## nitrogen vacancy in a TiN(111)/m-HfO2(001)/TiN(111) electrode stack, 1.1 Å deep in the electrode from interface 1, site with 6 Ti nearest neighbours, areal density 6.3×10¹³ cm⁻²
GGA-PBEsol results
remark: one site in one model; the oxide holds a little charge at the Fermi level; only its sign was checked against measurements
shift of the metal/oxide barrier for electrons (positive toward higher effective work function): 0.02 eV